| crystal | case | method | remark | surface stress f along the 5.81 Å cell axis (f > 0 for tension) [N/m] | τ⊥ (surface stress normal to the 5.81 Å cell edge, tension positive) [N/m] | absolute off-diagonal component of the surface stress tensor, with one axis along the 5.81 Å cell edge [N/m] |
|---|---|---|---|---|---|---|
| unsupported (001) nanosheet of 6 cation layers taken from the θ polymorph of Al₂O₃ (C2/m) | indexed on a 11.8 × 2.9 × 5.6 Å cell, 2×1 cell, with 2 × (O replaced by 2 F) on each face per 34 Å² cell | r2SCAN+rVV10 | not checked against measurements | 0.06 | 0.45 | 0.01 |